DFT results

r2SCAN gives YMg$_4$Au$_2$ (P4$_2$/mnm) a K$_0$ of 58 GPa.
r2SCAN predicts that Rb$_2$BaNp$_2$O$_7$ (I4/mmm) has a formation energy of -3.00 eV atom⁻¹.
r2SCAN gives CoNb3Te6 (P6322) a calculated band gap including spin-orbit coupling of 0.00 eV.
r2SCAN gives LaSiO$_3$F (P$\bar{6}$2c) an energy separation between the two lowest conduction bands of 0.00 eV, a hole effective mass m$_h$* of 2.6 mₑ, a DOS effective mass m*$_{DOS}$ (holes) of 5.1 mₑ, a N$_v$ at 300 K of 2.9e+20 per cm³ and a ΔE(VB1–VB2) of 0.00 eV.
HSE06 gives Cs$_2$ZnNiF$_6$ (R$\bar{3}$m) a calculated band gap of 6.23 eV.
r2SCAN gives TcRh₃Na₄S₈ (R-3m, No. 166) a formation energy of -0.89 eV atom⁻¹.
r2SCAN predicts that LaZn2In2 (I4/mmm) has a modulus of elasticity in shear of 44.9 GPa, a tensile modulus of 111 GPa, a Poisson coefficient of 0.24, a density of 7.36 g/cc, a bulk modulus under hydrostatic loading of 69.8 GPa and a universal elastic anisotropy index of 0.21.
r2SCAN gives LaPtIn$_4$ (Cmcm) a ρλ along the worst axis of 30.2 ×10⁻¹⁶ Ω m².
HSE06 predicts that Sc$_4$C$_2$TeS (P$\bar{6}$m2) has a calculated band gap of 0.00 eV.
r²SCAN shifted to the HSE06 gap predicts that KAtF$_2$ (R$\bar{3}$m) has a calculated absorption edge offset above E$_g$ of 2.63 eV, a direct absorption onset at α = 10 μm⁻¹ of 5.54 eV, an α$_{dir}$(589 nm) of 0.00 per μm and an ideal PCE at 0.5 μm absorber thickness (direct transitions only) of 0.5 %.
r2SCAN predicts that Ba$_2$RuRhGa$_6$ (Immm) has a nearest-neighbour Rh–Ga distance of 2.40 Å, a nearest-neighbour Ru–Ga distance of 2.40 Å and a nearest-neighbour Ba–Ga distance of 3.42 Å.
HSE06 gives Sr$_5$N$_2$S$_2$ (C2/m) a calculated minimum vertical gap between the valence and conduction bands of 1.78 eV and a calculated band gap including spin-orbit coupling of 1.67 eV.
r2SCAN gives Y$_2$IrPtSi$_4$ (Amm2) a modulus of elasticity in shear of 54.5 GPa, a tensile modulus of 145 GPa, a Poisson coefficient of 0.33, a density of 7.82 g/cc, a bulk modulus under hydrostatic loading of 137 GPa and a universal elastic anisotropy index of 0.18.
r2SCAN gives Hf$_2$NiZn$_3$ (Pmm2) an absorption cross section per unit volume of a small sphere in water from 400 to 700 nm of 17 μm²/μm³ and an absorption cross section per unit volume of a small sphere in water from 700 to 1350 nm of 6.2 μm²/μm³.
r²SCAN+rVV10 gives CaSb$_2$P (P4mm) a real part of the dielectric constant at a wavelength of 633 nm of 4.7 and an Im(ε) at 633 nm of 7.0.
r2SCAN predicts that tricopper silicide (P6$_3$/mmc) has a reflection dip wavelength λ$_{dip}$ of 550 nm and a reflectance at the dip of 30 %.
r2SCAN gives LuNiOsSi$_2$ (I$\bar{4}$m2) a formation energy of -0.79 eV atom⁻¹.
r²SCAN+U predicts that Mn$_4$(PO$_4$)$_3$ (Cc) has a m$_e$* of 1.80 mₑ.
r2SCAN gives Li$_4$Y$_3$ScS$_8$ (R$\bar{3}$m) an Y 4d PDOS per atom integrated over occupied states of 1.8, a Sc 3d PDOS per atom integrated over occupied states of 1.6, a S 3p PDOS per atom integrated over occupied states of 4.9 and an occupied S 3p band center relative to the valence band maximum of -1.83 eV.
HSE06 predicts that RuIrF6 (R-3) has a calculated minimum vertical gap between the valence and conduction bands of 2.49 eV.
r2SCAN predicts that LaMg9Ni3 (C2/m) has a La 5d PDOS per atom integrated over occupied states of 3.2, a La 5d-band center vs. E$_F$ (occupied states) of -1.44 eV, a La 4f PDOS per atom integrated over occupied states of 0.1, a La 4f-band center vs. E$_F$ (occupied states) of -1.16 eV, a Ni 3d PDOS per atom integrated over occupied states of 9.1 and a Ni 3d-band center vs. E$_F$ (occupied states) of -1.37 eV.
r2SCAN gives Na$_2$Mo$_2$O$_5$(SeO$_3$)$_2$ (C2/c) an average Bader charge of Na of 0.91 e, an average Bader charge of Mo of 2.81 e, an average Bader charge of Se of 2.11 e and an average Bader charge of O of -1.06 e.
r²SCAN+rVV10 gives C4H14GaN (Pnma) a m$_e$* of 0.93 mₑ.
r²SCAN+U+rVV10 predicts that MnPtI$_6$ (P$\bar{3}$1m) has a volume per atom of 36.4 A^3/atom.